Calculated properties

crystal & symmetry & system & method & remark & work function [eV] & experimental value \\
\hline
ordered Sn$_{0.5}$Ge$_{0.5}$(100) surface & C2/m & thickness t = 5.4 Å & r2SCAN+rVV10 & - & 4.2 & - \\
Pb$_{2}$SnSe$_{3}$(100) surface & Immm & thickness t = 10.7 Å & r²SCAN & - & 4.1 & - \\
GaGeTe & - & V$_{Ga}$[0] defect in a sheet, supercell of 24 atoms & PBEsol & doubtful & 4.7 & - \\
PtPb4 & P4/nbm & (101) surface, 6.7 Å film & r2SCAN+SOC & - & 3.9 & - \\
VCr2SeSTe4 & - & neutral chromium-on-tellurium antisite defect (Cr_Te) (site 2 of 4) in a sheet, 27-atom cell & PBEsol & not the ground state; doubtful & 4.8 & - \\
Zn$_{2}$Al$_{5}$(001) surface & C2/m & thickness t = 8.3 Å & rev-vdW-DF2 & - & 4.3 & - \\
C & - & atomically thin sheet & LDA & doubtful & 4.6 & - \\
Nb$_{5}$V$_{2}$(100) surface & C2/m & thickness t = 13.9 Å & r²SCAN & - & 3.8 & - \\
YSc$_{3}$In$_{2}$N$_{6}$(100) surface & C2/m & thickness t = 9.8 Å & PBEsol & - & 4.2 & - \\
VPtNi(010) surface & Imm2 & thickness t = 5.5 Å & RPBE & - & 4.0 & - \\
ZrN & P63/mmc & (10-10) surface, 8.3 Å film & PBE & - & 3.4 & ZrN (Fm-3m): work function = 3.9 eV \\
Li$_{2}$AgCd(100) surface & F$\bar{4}$3m & thickness t = 6.9 Å & PBEsol & - & 3.7 & - \\
ordered Hf$_{0.5}$Zr$_{0.5}$N(11$\bar{2}$0) surface & P$\bar{6}$m2 & thickness t = 9.5 Å & PBE & - & 3.8 & - \\
Co2AlSi2 & P-3m1 & (0001) surface, 13.9 Å film & PBE & - & 5.0 & - \\
TiMoSe$_{4}$ & Pmma & atomically thin sheet, 2 layers thick & PBE+D3(BJ) & - & 5.6 & - \\
InSbTe$_{3}$ & - & Cl$_{Te}$ defect (next to 3 In and 3 Sb) in a sheet, site fraction 1/12 & PBE+D3(BJ) & - & 4.6 & - \\
FeSb2 & - & (001) film, about 8 Å thick, with Co for the outermost Fe & AM05 & - & 4.2 & - \\
Ni$_{2}$Ge(010) surface & Pnma & thickness t = 5.8 Å & PBE & - & 4.7 & - \\
Cu & - & (0001) film, about 15 Å thick, with Pd for the outermost Cu & PBE & - & 5.2 & - \\
Ta3Mo3N4 & P4mm & (110) surface, 8.6 Å film & r²SCAN & - & 3.5 & - \\
InSb & Imm2 & (100) surface, 14.0 Å film & PBE & - & 4.1 & InSb (F-43m): work function = 4.77 eV (300 K, photoelectric emission) \\
MgAl(10$\bar{1}$0) surface & R$\bar{3}$m & thickness t = 7.0 Å & PBEsol & - & 3.8 & - \\
ScCoSi & Pnma & (010) surface, 7.9 Å film & r²SCAN & - & 4.2 & - \\
MnP-type PtGe & Pnma & (100) surface, 5.7 Å film & PBEsol & - & 5.0 & - \\